Na2HgSnSSe3 (Cm) was studied in hybrid DFT (HSE06), where its volume equals 30 Å³/atom. famatinite In0.25Ga0.75As (under 6 GPa pressure) was studied in DFT (r2SCAN), where its volume equals 22 Å³/atom. Within r2SCAN+D4, ZnMg3SeS3 (Pmm2, orthorhombic) is found to have a volume of 22 Å³/atom. Sr3SSe2 (P-3m1, trigonal) (under 2 GPa pressure) was studied in DFT (r2SCAN), where its volume equals 29 Å³/atom. Ti2Rh (I4/mmm) (-0.5% biaxial strain in the (100) plane) was studied in PET-MAD-S 1.6 (machine-learned potential), where its volume equals 15 Å³/atom. Ag2ZnSiS2TeSe (Cm, monoclinic) was studied in DFT (r2SCAN), where its volume equals 24 Å³/atom. PdAg (Fd-3m, cubic) was studied in PET-OMAD-S (machine-learned potential), where its volume equals 15 Å³/atom. Within PET-MAD-S 1.6 (machine-learned potential), ordered Sr0.5Ca0.5F (R-3m, rhombohedral) is found to have a volume of 23 Å³/atom.